[DD-PBE0 on HSE06 geometries] wurtzite AlN [P63mc], B on Al's site next to C on N's site, charge +2, spin 1/2, about Cs symmetry, nucleus: Al with 4 N at 1.86 to 2.02 Å, 3.13 Å from the atom with the most spin, mean of 2 alike: e²qQ/h of ²⁷Al = 7.63 MHz, site spin magnetisation (Voronoi-cell integration) = 0.016 electrons
[PBEsol on HSE06 geometries] alpha-Al2O3, Rh substituting for Al, charge -3, spin 1/2, about C1 symmetry, nucleus: Al with 3 O at 1.78 Å, 2.29 Å from the atom with the most spin (remark: this charge is never the stable one): e²qQ/h of ²⁷Al = 6.09 MHz, site spin magnetisation (Voronoi-cell integration) = -0.015 electrons